Computed values

BaCuCoF6 [C2], (100) surface, 11.2 Å film | DFT-PBEsol | electron affinity χ: 5.40 eV
monoclinic Al3Ru8Ti5 [P2/m, #10], neutral ruthenium-on-aluminum antisite defect (site 1 of 2), 32-site supercell | DFT-PBEsol | electronic DOS in a window of about ±0.4 eV centered on the Fermi energy: 0.456 states/eV per atom
Ca2CrNbO6 [P21/c] | DFT-PBEsol (remark: not the ground state; without LO-TO splitting) | ω_max(Γ): 777 cm⁻¹
tetragonal PtCs3H5 [P4/mbm, #127], silver-for-platinum substitution, on 1 of 4 sublattice sites | DFT-r2SCAN | total spin magnetic moment of the cell: 1 Bohr magnetons | largest atomic spin magnetic moment: 0.193 Bohr magnetons
tetragonal TaSr7O8 [I4/mmm, #139], far configuration | WC (remark: doubtful) | total spin magnetic moment of the cell: 0.228 Bohr magnetons | largest atomic spin magnetic moment: 0.129 Bohr magnetons
NbCrS5 [P21/m] | rVV10 | theoretical band-gap energy: 0.00 eV
tetragonal Cu2Pt3 [P4/m, #83], neutral copper-on-platinum antisite defect (next to 4 Cu and 8 Pt), 30-atom cell, Pt-rich growth conditions | PET-MAD-S 1.6 (machine-learned potential) | defect formation energy: 0.05 eV
trigonal Al4In2P3Sb3 [P3m1, #156] | DFT-PBEsol | a: 4.197 angstrom | lattice parameter c: 20.65 angstrom